compound	space group	method	remark	E_f [eV atom⁻¹]	measured
TiNb₂Se₆	C2/m	HSE06+D3(BJ)	doubtful: it includes the strain energy of another functional's geometry	-1.01	-
Sn₃Au₂	R3̄c	hybrid DFT (HSE06)	doubtful: it includes the strain energy of another functional's geometry	-0.05	-
FeMn₃BC₃	Pm	MACE-MPA-0 (machine-learned potential)	-	0.04	-
Cu₁₂AlTi₃	Fmm2	DFT (PBEsol)	-	-0.13	-
SrAgAuSnS4	C2	DFT (PBEsol)	-	-0.72	-
CaSr₅	P4/mmm	vdW-DF2	doubtful: it includes the strain energy of another functional's geometry	0.01	-
MoTa₃	Pmma	SCAN+rVV10	doubtful: it includes the strain energy of another functional's geometry	-0.10	-
PtCo₂Ni₃	Pm	DFT (PBEsol)	-	-0.01	-
Zn3Si2GeP6	C2	DFT (r2SCAN)	-	-0.32	-
Zn₂Mg₂CdO₅	C2	DFT (PBEsol)	-	-1.87	-
Pd₃Ca₂Si	R3̄m	DFT (PBEsol)	-	-0.83	-
GaAl₂Li₃O₆	Cm	RPA@r2SCAN	-	-2.52	-
ZnNi₂Mo	P4/mmm	DFT (LDA)	doubtful: it includes the strain energy of another functional's geometry	-0.17	-
GaIn₄P₄Sb	Imm2	BEEF-vdW	doubtful: it includes the strain energy of another functional's geometry	-0.17	-
AlZrHf₅As₂	Amm2	hybrid DFT (HSE06)	-	-0.73	-
Ga₂Ru₄Sc₃Hf₃	I4/mmm	r2SCAN+SOC	-	-0.74	-
Sn₂GaSb	I4̄2d	DFT (PBEsol)	-	0.01	-
CoAgCs₂I₅Cl	Cm	DFT (r2SCAN)	-	-1.03	-
Ga₃AlPd₂Pt₂Zr₄	Imm2	hybrid DFT (HSE06)	doubtful: it includes the strain energy of another functional's geometry	-0.96	-
IrMoZrHf	F4̄3m	MACE-MPA-0 (machine-learned potential)	-	-0.56	-
NiVLaP₂	I4̄m2	DFT (r2SCAN)	-	-1.13	-
HgAg₂GeSe₂Te₂	Fmm2	DFT (r2SCAN)	-	-0.17	-
Ga₂BaSe₄	Cccm	AM05	doubtful: it includes the strain energy of another functional's geometry	-1.17	-
In₇N₂P₃As₂	Cm	r2SCAN+D3(BJ)-ATM	-	-0.19	-
Al₂CoPd₆	Fmmm	PET-OMat-S (machine-learned potential)	-	-0.52	-
pyrochlore yttrium iridate	-	DFT (r2SCAN)	-	-2.30	-
Ti₂FeSi₂	C2/m	r2SCAN+rVV10	doubtful: it includes the strain energy of another functional's geometry	-0.67	-
Nb2RhAu2	Immm	rVV10	doubtful: it includes the strain energy of another functional's geometry	-0.18	-
ZnAs₂ (zinc diarsenide)	P4₃2₁2	SCAN+rVV10	doubtful: it includes the strain energy of another functional's geometry	-0.15	ZnAs2 (P21/c): formation enthalpy = -10 kcal/mol (298 K)
Sc₄MgC₂S	P6̄m2	PET-OMat-S (machine-learned potential)	-	-0.86	-
Bi₂STeCl₂	P3m1	r2SCAN+D3(BJ)	-	-0.75	-
Fe2Pd8Ag	C2/m	hybrid DFT (HSE06)	doubtful: it includes the strain energy of another functional's geometry	-0.26	-